{"compound": "BaIr2GaGe", "space_group": "I4mm, No. 107", "method": "r2SCAN meta-GGA", "formation energy [eV/atom]": -0.65}
{"compound": "Cu2VO4(OH)", "space_group": "P212121, No. 19", "method": "r2SCAN+U", "net magnetic moment [μB/atom]": 0.00}
{"compound": "Zn(HSeO3)2", "space_group": "P21/c", "method": "r2SCAN shifted to the HSE06 gap", "refractive index at 589 nm (along b)": 1.77, "refractive index at 589 nm (at 23° from a)": 1.86, "refractive index at 589 nm (at 54° from c)": 1.87}
{"compound": "LaRuRhGa2", "space_group": "I-4m2", "method": "r2SCAN meta-GGA", "unscreened plasma energy of free electrons [eV]": 2.58, "least unscreened plasma energy over polarisations [eV]": 2.41, "lowest plasmon [eV]": 13.85, "plasmonic quality −ε1/ε2 at 633 nm": 0.15, "sunlight absorbed by an opaque piece [%]": 42, "daylight through a 10 nm film [%]": 25}
{"compound": "Ba2Sr2Y2Cu6O13", "space_group": "Fmm2", "method": "r2SCAN meta-GGA", "formation energy [eV/atom]": -2.09}
{"compound": "Pt2RhGa", "space_group": "Fmmm, No. 69", "method": "r2SCAN meta-GGA", "interband ε2 (0.5 eV)": 112, "interband ε2 (0.75 eV)": 73, "interband ε2 (1 eV)": 51, "interband ε2 (1.25 eV)": 38, "interband ε2 (1.5 eV)": 30, "interband ε2 (2 eV)": 33}
{"compound": "Sr2MgRh4Bi3", "space_group": "P-4m2, No. 115", "method": "r2SCAN meta-GGA", "plasma frequency [eV]": 3.40, "rms Fermi velocity [×10⁵ m/s]": 4.15, "resistivity times mean free path [×10⁻¹⁶ Ω m²]": 19.6, "lowest plasma frequency [eV]": 3.02, "highest plasma frequency [eV]": 3.57, "resistivity times mean free path along best axis [×10⁻¹⁶ Ω m²]": 16.9}
{"compound": "K2Tl2IrO6", "space_group": "C2/m, No. 12", "method": "r2SCAN meta-GGA", "magnetisation [T]": 0.065, "spin polarisation at Fermi level [%]": -100}